DFT results

Q: What does r2SCAN+rVV10 give for the reaction HfCp(NMe2)3 → C11H22HfN3* + H* (by C-H scission; HfCp(NMe2)3 = (cyclopentadienyl)tris(dimethylamido)hafnium) at a full inhibitor layer of trichloro(propyl)silane (bound by Si(nPr)Cl3 → SiC3H7Cl2* + Cl*; 2.0 per nm²) on bare Cu(111) (1.48 nm² cell) (remark: the inhibitors move aside, over an unknown barrier)?
A: The atoms-in-molecules (AIM) charge of the reacting Cu atom at the transition state is 0.07 e, the atoms-in-molecules (AIM) charge of the reacting C atom at the transition state is 0.61 e and the atoms-in-molecules (AIM) charge of the reacting H atom at the transition state is -0.23 e.